First-principles data

Compound & Symmetry & Method & Result \\
\hline
VMoAl & #156 & r2SCAN & single-crystal elastic constant C11 341 GPa; single-crystal elastic constant C12 147 GPa; single-crystal elastic constant C13 101 GPa; single-crystal elastic constant C33 352 GPa; single-crystal elastic constant C44 80.3 GPa; single-crystal elastic constant C14 -33.2 GPa \\
Cu$_{2}$Si & #12 & r2SCAN & imaginary part of the dielectric constant due to interband transitions at 0.5 eV 44; imaginary part of the dielectric constant due to interband transitions at 0.75 eV 46; imaginary part of the dielectric constant due to interband transitions at 1 eV 37; imaginary part of the dielectric constant due to interband transitions at 1.25 eV 36; imaginary part of the dielectric constant due to interband transitions at 1.5 eV 30; imaginary part of the dielectric constant due to interband transitions at 2 eV 24 \\
V$_{6}$AuSi & #200 & r2SCAN & nearest-neighbour spacing d(V–V) 2.32 Å; V–Si nearest-neighbor distance 2.65 Å; V–Au nearest-neighbor distance 2.68 Å \\
Er$_{5}$Ni$_{3}$Al$_{3}$Ge$_{4}$ & #59 & r2SCAN & reflectance at a wavelength of 450 nm 48 %; reflectance at a wavelength of 550 nm 49 %; reflectance at a wavelength of 633 nm 53 %; reflectance at a wavelength of 650 nm 53 % \\